formula & space group & method & result \\
\hline
AgPd$_{4}$V & Pmmm & DFT (r2SCAN) & elastic constant (C44) 92.3 GPa; elastic constant (C55) 34.3 GPa; elastic constant (C66) 89.2 GPa \\
C$_{10}$H$_{16}$Cl$_{6}$ & C2/c & r²SCAN+rVV10 & elastic constant (C46) 1.9 GPa \\
Ga$_{2}$Pd$_{8}$Se & C2/m & DFT (r2SCAN) & elastic constant (C46) 6.8 GPa \\
Ga$_{5}$IrLa & P4/mmm & DFT (r2SCAN) & elastic constant (C11) 182 GPa; elastic constant (C12) 37.0 GPa; elastic constant (C13) 55.3 GPa; elastic constant (C33) 168 GPa; elastic constant (C44) 54.9 GPa; elastic constant (C66) 43.8 GPa \\